First-principles data

r2SCAN with HSE06's shift predicts that amorphous C-Si-H-N (25 at.% Si, 16 at.% H and 6 at.% N, balance C, mass density 2.309 g cm⁻³) (remark: a learned potential made the glass; this method failed a lab check: refractive index) has an index of refraction at 633 nm of 2.782. r2SCAN with HSE06's shift gives amorphous Si63N22H15 at 2.048 g/cm³ (remark: a learned potential made the glass; this method failed a lab check: refractive index) an index of refraction at 633 nm of 3.112. r2SCAN with HSE06's shift predicts that amorphous Si-C-H (13 at.% C and 5 at.% H, balance Si, mass density 2.336 g cm⁻³) (remark: a learned potential made the glass; this method failed a lab check: refractive index) has an index of refraction at 633 nm of 4.073. r2SCAN with HSE06's shift predicts that amorphous N52Si48 at 2.627 g/cm³ (remark: a learned potential made the glass; this method failed a lab check: refractive index) has an index of refraction at 633 nm of 2.432.